DFT results

With LDA against the same structure, we obtain for Ba2Pd2Sn (C2/c) (compare: structure) a LDA energy above the lower-energy polymorph in the trial report of 24 meV/atom.